Simulation summary

Q: What does r2SCAN give for As4 Cl6 Cs3 F7 O1 (111) in P1, #1?
A: The E_surf is 0.1 J/m^2.

Q: What does r2SCAN give for N2 Sc1 Ta1 (10-12) in P6_3/mmc, #194?
A: The E_surf is 2.5 J/m^2.

Task: estimate the r2SCAN+rVV10 result for the (10-11) surface of Cu2VTe2 in P-3m1.
Answer: E_surf 0.7 J/m^2

Q: What does r2SCAN give for D4-ordered silver antimony telluride (100)?
A: The E_surf is 0.3 J/m^2.

Task: estimate the r2SCAN result for the (01-15) surface of Hf2Zr2CN3 in R-3m.
Answer: E_surf 1.9 J/m^2

Q: What does r2SCAN give for Bi1 Fe2 Gd1 O6 (01-15) in R3, #146?
A: The E_surf is 1.1 J/m^2.

Q: What does r2SCAN+rVV10 give for the (112) surface of CdIn in P4/mmm?
A: The E_surf is 0.6 J/m^2.

Task: estimate the r2SCAN+rVV10 result for the (11-20) surface of AlSe in R3m.
Answer: E_surf 0.9 J/m^2

Task: estimate the r2SCAN result for Nb3 O6 Sc1 (11-23) in P6_322, #182 (remark: may be polar).
Answer: E_surf 1.9 J/m^2

Q: What does r2SCAN give for Li2 O9 Ti4 (11-20) in P3c1, #158?
A: The E_surf is 1.2 J/m^2.

Q: What does r2SCAN give for the (111) surface of YMnCu4 in F-43m?
A: The E_surf is 1.5 J/m^2.

Q: What does r2SCAN give for Ba1 K1 Si2 Te8 Tl1 Zn2 (210) in P222, #16 (remark: perhaps lowered by a distortion)?
A: The E_surf is 0.3 J/m^2.

Q: What does r2SCAN give for half-Heusler titanium nickel tin (110) (non-spin-polarized)?
A: The E_surf is 2.0 J/m^2.

Task: estimate the r2SCAN+rVV10 result for Bi3 Sr4 Te1 (111) in Im-3m, #229.
Answer: E_surf 0.4 J/m^2

Q: What does r2SCAN give for O4 Pt1 Ti1 (100) in I4_1md, #109?
A: The E_surf is 1.2 J/m^2.

Task: estimate the r2SCAN result for C3 Si4 Sr4 (001) in P2_1, #4.
Answer: E_surf 0.6 J/m^2

Task: estimate the r2SCAN result for Hf2 N3 Nb3 O9 Ti1 (20-1) in P2_1, #4.
Answer: E_surf 1.5 J/m^2

Task: estimate the r2SCAN result for As7 B7 Ge1 Si1 (101) in Pmm2, #25.
Answer: E_surf 1.4 J/m^2

Task: estimate the r2SCAN result for Al1 F5 Sn1 (001) in C2/m, #12.
Answer: E_surf 0.1 J/m^2

Task: estimate the r2SCAN+rVV10 result for In4 Se1 (312) in I4/m, #87.
Answer: E_surf 0.5 J/m^2

Q: What does r2SCAN give for the (001) surface of Zr2SiS2 in P4/nmm?
A: The E_surf is 0.4 J/m^2.

Q: What does r2SCAN give for In2 Li1 S4 (211) in Fd-3m, #227?
A: The E_surf is 0.1 J/m^2.

Task: estimate the r2SCAN+U result for Cs7 Cu7 O16 (001) in Cmcm, #63.
Answer: E_surf 0.1 J/m^2

Q: What does r2SCAN+rVV10 give for S1 Se1 Ti1 (311) in F-43m, #216?
A: The E_surf is 0.7 J/m^2.

Q: What does r2SCAN give for O8 Pb6 Si1 (21-30) in P6_3mc, #186?
A: The E_surf is 0.3 J/m^2.

Q: What does r2SCAN+rVV10 give for Ba8 Cu1 Ga2 N8 Zn1 (100) in C2/m, #12?
A: The E_surf is 0.7 J/m^2.

Q: What does r2SCAN give for the (100) surface of Ag2ZnSnTe4 in I-4?
A: The E_surf is 0.4 J/m^2.

Q: What does r2SCAN+rVV10 give for the (0001) surface of δ-GaSe in P63mc?
A: The E_surf is 0.1 J/m^2.

Q: What does r2SCAN+rVV10 give for S3 V1 (001) in P2_1/m, #11?
A: The E_surf is 0.2 J/m^2.

Q: What does r2SCAN+D4 give for the (01-18) surface of Sb8Se3 in R-3m (remark: perhaps lowered by a distortion)?
A: The E_surf is 0.5 J/m^2.

Task: estimate the r2SCAN result for a (331) slab of MgAgSb (magnesium silver antimonide) in F-43m, #216 (remark: perhaps lowered by a distortion).
Answer: E_surf 0.7 J/m^2

Q: What does r2SCAN give for Al1 C4 Hf3 Li1 (0001) in R3m, #160?
A: The E_surf is 1.7 J/m^2.